Q: What does rev-vdW-DF2 give for the dissociation of adsorbed Ru(PF3) into adsorbed Ru and adsorbed PF3 on the mixed Al/Ru-terminated RuAl(110) surface (remark: this method missed its lab check)?
A: The energy barrier for the surface reaction from the adsorbed initial state is 0.29 eV.

Task: estimate the r2SCAN+rVV10 result for one Ar atom in amorphous SnO2 (at one cell's lowest site, centred 2.06 Å from the nearest atom of the undisturbed glass, closest contact Ar to O 2.70 Å) (remark: not checked against measurements; a learned potential made the glass; bonds of the glass change).
Answer: solution energy E_sol (gas-phase reference, negative = bound) 1.86 eV and zero-point correction to the dissolution energy 0.03 eV

Task: estimate the r2SCAN-D4/SMD//B3LYP-D4 result for water attack facilitated by NH3(aq) on the SiN_x model cluster Si(NH2)(OH)2-N(SiH3)2 with rupture of the Si–N bond (3 further explicit waters, etchant at 1 mol/L, associative path) (remark: this method missed its lab check; in ωB97M-V/SMD it lies below a neighboring minimum, so is no barrier from that side).
Answer: Gibbs free energy of TS3 (H transfer) relative to the separated reactants at 25 °C 39.1 kJ mol⁻¹ and ΔG‡ of TS4 measured from the separated reactants at 25 °C (Si–N scission and H transfer) 42.1 kJ mol⁻¹

Task: estimate the ωB97X-D3(BJ) result for the gas-phase oxidative addition Pt(acac)2 + CH4 → PtH(acac)2(CH3) (acac: acetylacetonate).
Answer: Hirshfeld atomic charge on platinum in reactant 1 0.34 e, second reactant's reacting C–H bond length 1.10 Å, BO_Mayer(C–H) of the reacting bond in reactant 2 1.00 and Hirshfeld charge on C in the second reactant -0.17 e

Task: estimate the optB88-vdW//rev-vdW-DF2 result for HiPr-amd adsorbed on Al-terminated Ni2Al3(10-11) (HiPr-amd: N,N'-diisopropylacetamidine) (remark: the same calculation in rev-vdW-DF2 missed its lab check).
Answer: Ead (negative = bound) -2.42 eV and formation energy relative to CH4(g), NH3(g) and H2(g) 4.21 eV

Q: What does HISS give for S_O near the amorphous HfO2/WS2 monolayer heterointerface (3.0 Å into the amorphous HfO2 from interface 1, at a site bonded to 3 Hf, Fermi level at the VBM of monolayer WS2, against orthorhombic S8 and O2 molecules) (remark: one site in one model; includes a wider rearrangement of the stack; not checked against measurements)?
A: The formation energy of the defect with charge q = +1 is 4.70 eV.

Q: What does ωB97M-V/SMD//B3LYP-D4 give for the aqueous-phase OH⁻ + SiF3-SiH2CH3 step cleaving the Si-Si bond (cluster representation of carbon-doped silicon) (3 further explicit waters, etchant at 1 mol/L, associative path) (remark: this method missed its lab check)?
A: The ΔG_TS1 vs. isolated reactants (Si–O bond making plus 2 H transfers, T = 25 °C) is 36.3 kJ mol⁻¹, the relative Gibbs energy of intermediate 1 (adduct, 25 °C, separated reactants = 0) is -63.2 kJ mol⁻¹, the Gibbs energy change from the separated reactants to transition state 2 (Si–Si bond scission) at 25 °C is 33.1 kJ mol⁻¹, the ΔG(separated reactants → Int2) at 25 °C, with the bond cleaved and a new substituent on the central atom is 21.0 kJ mol⁻¹, the free energy of the third transition state (2 hydrogen transfers) relative to the isolated reactants at 25 °C is 27.3 kJ mol⁻¹ and the ΔGPC relative to isolated reactants (T = 25 °C) is -178.3 kJ mol⁻¹.

Task: estimate the optB88-vdW//rev-vdW-DF2 result for CH3OH* → CH3* + OH* on iridium(211) with a preadsorbed acac layer of 1.6 acac per nm² (1.82 nm² cell, acac: acetylacetonate) (remark: not checked against measurements; the layer has a lower arrangement that the search missed; the search may have missed a lower arrangement of the layer).
Answer: reaction energy E_rxn, non-interacting separate adsorbates -0.79 eV